Calculated properties

When the ligand transfer F* + CCl4 → Cl* + CFCl3, which hands Cl to a top Hf atom (originally bonded to 6 F) on amorphous HfF4 (1.39 nm² cell) is calculated with transition-state theory on r2SCAN+rVV10 (remark: this method missed its lab check on barriers; one site of one small amorphous model; the saddle may be that of another motion), the log10 of the rate of crossing the barrier in s⁻¹ (from the gas at 1 Torr, per free site, 150 °C) is 0.5, the log10 of the rate of crossing the barrier in s⁻¹ (from the gas at 1 Torr, per free site, 250 °C) is 0.7, the log10 of the rate of crossing the barrier in s⁻¹ (from the gas at 1 Torr, per free site, 350 °C) is 0.8, the log10 of the rate constant of crossing the barrier in s⁻¹ (from the adsorbed state, 150 °C) is 6.3, the log10 of the rate constant of crossing the barrier in s⁻¹ (from the adsorbed state, 250 °C) is 7.4 and the log10 of the rate constant of crossing the barrier in s⁻¹ (from the adsorbed state, 350 °C) is 8.2.